First-principles data

La4MgCo (C2/c) by DFT-r2SCAN -> Co quadrupolar coupling constant CQ (absolute value) 50.2 MHz, position of the highest-frequency peak in the cobalt NQR spectrum 10.7 MHz
K2HfF6 (C2/c) by DFT-r2SCAN -> Hf quadrupolar coupling constant CQ (absolute value) 1926 MHz, position of the highest-frequency peak in the hafnium NQR spectrum 375 MHz
SnSbO2Br (Cmcm) by DFT-r2SCAN -> Br quadrupolar coupling constant CQ (absolute value) 46.4 MHz, position of the highest-frequency peak in the bromine NQR spectrum 23.3 MHz
Mg-Nb-Ga compound Mg2NbGa4 (I4/mmm) by DFT-r2SCAN -> Nb quadrupolar coupling constant CQ (absolute value) 12.2 MHz, position of the highest-frequency peak in the niobium NQR spectrum 2.03 MHz, Ga-site Vzz -9.63 ×10²¹ V/m², (Vxx − Vyy)/Vzz at the Ga site 0.52, Ga quadrupolar coupling constant CQ (absolute value) 39.8 MHz, position of the highest-frequency peak in the gallium NQR spectrum 20.8 MHz